Calculated properties

Crystal	Space group	Functional	Remark	ΔE_mix vs. P3m1 Ti2Se3Te and P3m1 Ti2S3Te [meV atom⁻¹]
Ti2Se2STe	P3m1	LDA (VWN)	doubtful: it includes the strain energy of another functional's geometry	2.868